Calculated properties

r2SCAN meta-GGA predicts that a Ga atom (bonded to 4 O; 2.90 Å from the defect) at interstitial H (charge +1; as a hydroxyl; nearest metals Ga at 2.4 Å, In at 2.7 Å, Ga at 2.8 Å, Zn at 2.9 Å and Ga at 2.9 Å) in amorphous InGaZnO4 of low density (5.53 g/cm³) (remark: not checked against measurements; a learned potential made the glass; without the cell's charged background, about 0.2 eV higher per unit of positive charge; with the core hole its sign may differ) has an initial-state Ga 1s binding-energy shift (relative to its element's mean in the defect-free film) of 0.11 eV and an initial-state Ga 1s binding-energy shift (relative to the same atom without the defect) of 0.17 eV.